{"formula": "gallium zinc oxide (amorphous, 5 Ga per 1 Zn)", "case": "Ga atom (bonded to 4 O at 1.79 to 1.86 Å), quenched sample no. 2, free of defects", "xc": "HSE06 on r²SCAN geometries", "remark": "such values missed their lab check; a learned potential made the glass", "quadrupole coupling C_Q of ⁷¹Ga [MHz]": -15.5}
{"formula": "amorphous Ga2O3", "case": "Ga atom (bonded to 5 O; 3.44 Å from the defect) at an O vacancy (charge 0; the missing O was bonded to 3 Ga; nearest metals Ga at 1.5 Å, Ga at 1.6 Å, Ga at 2.2 Å, Ga at 3.4 Å and Ga at 3.5 Å)", "xc": "HSE06 on r²SCAN geometries", "remark": "such values missed their lab check; a learned potential made the glass", "quadrupole coupling C_Q of ⁷¹Ga [MHz]": 15.3}
{"formula": "amorphous indium gallium zinc oxide with an atomic ratio of In:Ga:Zn = 2:2:1", "case": "Ga atom (bonded to 4 O; 2.49 Å from the defect) at interstitial H (charge -1; as a hydroxyl; nearest metals Zn at 2.5 Å, Ga at 2.5 Å, In at 2.7 Å, Ga at 2.8 Å and Ga at 2.8 Å)", "xc": "r2SCAN", "remark": "such values missed their lab check; a learned potential made the glass; metals trap two of the electrons, and in HSE06 such forms are almost never as stable as charge +1", "quadrupole coupling C_Q of ⁷¹Ga [MHz]": -12.5, "field-gradient asymmetry η": 0.42}
{"formula": "amorphous indium gallium zinc oxide with an atomic ratio of In:Ga:Zn = 1:1:4", "case": "Ga atom (bonded to 4 O at 1.81 to 1.84 Å), quenched sample no. 2, free of defects", "xc": "LAK on r²SCAN geometries", "remark": "such values missed their lab check; a learned potential made the glass", "quadrupole coupling C_Q of ⁷¹Ga [MHz]": -11.4}
{"formula": "amorphous In-Ga oxide (In:Ga = 1:1)", "case": "Ga atom (with a share of the trapped electrons; neighbours O at 1.86, 1.88, 1.98 and 2.05 Å; nearest metal In at 2.70 Å; 3.07 Å from the defect) at an O vacancy holding one H (charge -1; as H on metal; the missing O was bonded to 4 In; nearest metals In at 2.1 Å, In at 2.3 Å, In at 2.3 Å, In at 2.6 Å and Ga at 3.1 Å)", "xc": "LAK on r²SCAN geometries", "remark": "such values missed their lab check; a learned potential made the glass; it may ionize in a larger cell; metals trap two of the electrons, and in HSE06 such forms are almost never as stable as charge +1; the sign means little, as η is near 1", "quadrupole coupling C_Q of ⁷¹Ga [MHz]": 17.6, "field-gradient asymmetry η": 0.94}
{"formula": "glassy InGaZnO₄", "case": "Ga atom (bonded to 5 O; 3.86 Å from the defect) at an O vacancy (charge +2; the missing O was bonded to 1 In and 3 Zn; nearest metals Zn at 2.0 Å, In at 2.2 Å, Zn at 2.4 Å, Zn at 2.7 Å and Zn at 3.3 Å)", "xc": "r2SCAN", "remark": "such values missed their lab check; a learned potential made the glass; includes a lasting rearrangement of the glass", "quadrupole coupling C_Q of ⁷¹Ga [MHz]": 5.8, "field-gradient asymmetry η": 0.80}
{"formula": "amorphous indium gallium zinc oxide with an atomic ratio of In:Ga:Zn = 1:2:1", "case": "Ga atom (bonded to 4 O; to 5 O without the defect; 2.36 Å from the defect) at an O vacancy (charge +2; the missing O was bonded to 1 In, 2 Ga and 1 Zn; nearest metals Ga at 2.4 Å, Zn at 2.5 Å, In at 2.5 Å, Ga at 2.8 Å and Ga at 3.6 Å)", "xc": "r2SCAN", "remark": "such values missed their lab check; a learned potential made the glass", "quadrupole coupling C_Q of ⁷¹Ga [MHz]": 14.6, "field-gradient asymmetry η": 0.69}
{"formula": "amorphous In-Ga-Zn oxide (In:Ga:Zn = 1:3:2)", "case": "Ga atom (bonded to 4 O at 1.83 to 1.91 Å), defect-free, quenched sample 1", "xc": "r2SCAN", "remark": "such values missed their lab check; a learned potential made the glass", "quadrupole coupling C_Q of ⁷¹Ga [MHz]": -15.4, "field-gradient asymmetry η": 0.85}
{"formula": "amorphous In-Ga-Zn oxide (In:Ga:Zn = 1:1:2)", "case": "Ga atom (bonded to 4 O; 3.47 Å from the defect) at interstitial H (charge +1; as a hydroxyl; nearest metals Zn at 2.6 Å, In at 2.6 Å, In at 2.8 Å, Zn at 2.8 Å and Ga at 3.0 Å)", "xc": "HSE06 on r²SCAN geometries", "remark": "such values missed their lab check; a learned potential made the glass; the sign means little, as η is near 1", "quadrupole coupling C_Q of ⁷¹Ga [MHz]": -15.4}
{"formula": "amorphous indium gallium zinc oxide with an atomic ratio of In:Ga:Zn = 4:2:3", "case": "Ga atom (with a share of the trapped electrons; neighbours O at 1.86, 1.87 and 1.90 Å; nearest metal In at 2.66 Å; 3.66 Å from the defect) at an O vacancy holding one H (charge -1; as H on metal; the missing O was bonded to 2 In and 1 Ga; nearest metals Ga at 1.7 Å, In at 2.1 Å, Zn at 2.7 Å, In at 3.4 Å and Zn at 3.5 Å)", "xc": "LAK on r²SCAN geometries", "remark": "such values missed their lab check; a learned potential made the glass; it may ionize in a larger cell; metals trap two of the electrons, and in HSE06 such forms are almost never as stable as charge +1; includes a lasting rearrangement of the glass", "quadrupole coupling C_Q of ⁷¹Ga [MHz]": 20.5, "field-gradient asymmetry η": 0.72}
{"formula": "indium gallium oxide (amorphous, 1 In per 5 Ga)", "case": "Ga atom (bonded to 4 O at 1.81 to 1.87 Å), quenched sample no. 1, free of defects", "xc": "HSE06 on r²SCAN geometries", "remark": "such values missed their lab check; a learned potential made the glass", "quadrupole coupling C_Q of ⁷¹Ga [MHz]": -15.4}
{"formula": "amorphous indium gallium zinc oxide with an atomic ratio of In:Ga:Zn = 10:1:1", "case": "Ga atom (bonded to 4 O at 1.82 to 1.86 Å), quenched sample no. 2, free of defects", "xc": "r2SCAN", "remark": "such values missed their lab check; a learned potential made the glass", "quadrupole coupling C_Q of ⁷¹Ga [MHz]": 11.0, "field-gradient asymmetry η": 0.13}
{"formula": "amorphous indium gallium zinc oxide with an atomic ratio of In:Ga:Zn = 5:1:6", "case": "Ga atom (bonded to 4 O; 3.94 Å from the defect) at an O vacancy holding one H (charge -1; as H on metal; the missing O was bonded to 2 In and 2 Zn; nearest metals Zn at 2.0 Å, Zn at 2.1 Å, In at 2.1 Å, In at 2.3 Å and In at 3.7 Å)", "xc": "LAK on r²SCAN geometries", "remark": "such values missed their lab check; a learned potential made the glass; metals trap two of the electrons, and in HSE06 such forms are almost never as stable as charge +1; includes a lasting rearrangement of the glass", "quadrupole coupling C_Q of ⁷¹Ga [MHz]": 13.3}
{"formula": "amorphous Ga-Zn oxide (Ga:Zn = 2:1)", "case": "Ga atom (bonded to 4 O; 2.42 Å from the defect) at an O vacancy (charge 0; the missing O was bonded to 3 Ga; nearest metals Ga at 1.6 Å, Ga at 1.7 Å, Ga at 2.4 Å, Ga at 2.8 Å and Zn at 3.1 Å)", "xc": "r2SCAN", "remark": "such values missed their lab check; a learned potential made the glass; includes a lasting rearrangement of the glass", "quadrupole coupling C_Q of ⁷¹Ga [MHz]": -17.3, "field-gradient asymmetry η": 0.61}
{"formula": "amorphous indium gallium zinc oxide with an atomic ratio of In:Ga:Zn = 1:3:6", "case": "Ga atom (bonded to 4 O at 1.81 to 1.91 Å), quenched sample no. 4, free of defects", "xc": "r2SCAN", "remark": "such values missed their lab check; a learned potential made the glass", "quadrupole coupling C_Q of ⁷¹Ga [MHz]": 19.6, "field-gradient asymmetry η": 0.86}
{"formula": "indium gallium oxide (amorphous, 1 In per 2 Ga)", "case": "Ga atom (bonded to 5 O at 1.85 to 2.16 Å), quenched sample no. 1, free of defects", "xc": "HSE06 on r²SCAN geometries", "remark": "such values missed their lab check; a learned potential made the glass; the sign means little, as η is near 1", "quadrupole coupling C_Q of ⁷¹Ga [MHz]": -15.3}
{"formula": "amorphous indium gallium zinc oxide with an atomic ratio of In:Ga:Zn = 1:4:1", "case": "Ga atom (bonded to 5 O; to 4 O without the defect; 3.84 Å from the defect) at an O vacancy (charge +2; the missing O was bonded to 3 Ga; nearest metals Ga at 1.8 Å, Ga at 2.1 Å, Ga at 2.3 Å, In at 2.8 Å and Ga at 3.3 Å)", "xc": "r2SCAN", "remark": "such values missed their lab check; a learned potential made the glass; includes a lasting rearrangement of the glass", "quadrupole coupling C_Q of ⁷¹Ga [MHz]": 19.6, "field-gradient asymmetry η": 0.33}